DFT results

TaPt2FeO8 (Immm), temperature: 300 | Boltzmann equation in the hybrid HSE06 | average phonon linewidth-to-frequency ratio at 300 K from the Boltzmann transport equation with HSE06 1.13 % | relative weight of the Wigner coherence term in κ_lat at 300 K (BTE with the HSE06 hybrid functional) 1.28 %
chrisstanleyite (Pd3Ag2Se4), temperature: 300 | Boltzmann equation in the hybrid HSE06 | average phonon linewidth-to-frequency ratio at 300 K from the Boltzmann transport equation with HSE06 2.98 % | relative weight of the Wigner coherence term in κ_lat at 300 K (BTE with the HSE06 hybrid functional) 16.21 %
tungsten dioxide (Fm-3m), temperature: 300 | Boltzmann equation in the hybrid HSE06 | average phonon linewidth-to-frequency ratio at 300 K from the Boltzmann transport equation with HSE06 0.90 % | relative weight of the Wigner coherence term in κ_lat at 300 K (BTE with the HSE06 hybrid functional) 0.73 %
LuVB2O6 (R-3), temperature: 300, grain: 50 | Boltzmann equation in the hybrid HSE06 | average phonon linewidth-to-frequency ratio at 300 K from the Boltzmann transport equation with HSE06 1.27 % | relative weight of the Wigner coherence term in κ_lat at 300 K (BTE with the HSE06 hybrid functional) 2.70 %
BiPb6TlCs8O12 (R3), temperature: 300 | Boltzmann equation in the hybrid HSE06 | average phonon linewidth-to-frequency ratio at 300 K from the Boltzmann transport equation with HSE06 10.14 %
NaKHF (R3m), temperature: 300 | Boltzmann equation in the hybrid HSE06 | average phonon linewidth-to-frequency ratio at 300 K from the Boltzmann transport equation with HSE06 11.97 %
Ag2BaTe2 (Pnma), temperature: 300 | Boltzmann equation in the hybrid HSE06 | average phonon linewidth-to-frequency ratio at 300 K from the Boltzmann transport equation with HSE06 10.74 %
VMg3O4 (P2/c), temperature: 300, grain: 20 | Boltzmann equation in the hybrid HSE06 | average phonon linewidth-to-frequency ratio at 300 K from the Boltzmann transport equation with HSE06 0.73 %
TlCuO (C2/c), temperature: 300 | Boltzmann equation in the hybrid HSE06 (remark: relaxed again to a b axis 13% longer than its try's) | average phonon linewidth-to-frequency ratio at 300 K from the Boltzmann transport equation with HSE06 12.70 %
V3HfO8 (Pc), temperature: 300 | Boltzmann equation in the hybrid HSE06 | average phonon linewidth-to-frequency ratio at 300 K from the Boltzmann transport equation with HSE06 2.07 % | relative weight of the Wigner coherence term in κ_lat at 300 K (BTE with the HSE06 hybrid functional) 17.58 %
LaCu2CmO4 (R-3m), temperature: 300, grain: 50 | Boltzmann equation in the hybrid HSE06 | average phonon linewidth-to-frequency ratio at 300 K from the Boltzmann transport equation with HSE06 3.02 % | relative weight of the Wigner coherence term in κ_lat at 300 K (BTE with the HSE06 hybrid functional) 1.88 %
Mn6TeO12 (R-3), temperature: 300 | Boltzmann equation in the hybrid HSE06 | average phonon linewidth-to-frequency ratio at 300 K from the Boltzmann transport equation with HSE06 2.57 % | relative weight of the Wigner coherence term in κ_lat at 300 K (BTE with the HSE06 hybrid functional) 14.99 %
BaSrGe (Pnma), temperature: 300 | Boltzmann equation in the hybrid HSE06 | average phonon linewidth-to-frequency ratio at 300 K from the Boltzmann transport equation with HSE06 2.60 % | relative weight of the Wigner coherence term in κ_lat at 300 K (BTE with the HSE06 hybrid functional) 15.96 %
Cs2W6Br3Cl11 (R3), temperature: 300 | Boltzmann equation in the hybrid HSE06 (remark: relaxed again to a c axis 18% longer than its try's) | average phonon linewidth-to-frequency ratio at 300 K from the Boltzmann transport equation with HSE06 13.44 %
CoF2 (Pa-3), temperature: 300 | Boltzmann equation in the hybrid HSE06 | average phonon linewidth-to-frequency ratio at 300 K from the Boltzmann transport equation with HSE06 3.14 % | relative weight of the Wigner coherence term in κ_lat at 300 K (BTE with the HSE06 hybrid functional) 10.41 %
Cs2Pb2O3 (I213), temperature: 300 | Boltzmann equation in the hybrid HSE06 | average phonon linewidth-to-frequency ratio at 300 K from the Boltzmann transport equation with HSE06 8.92 %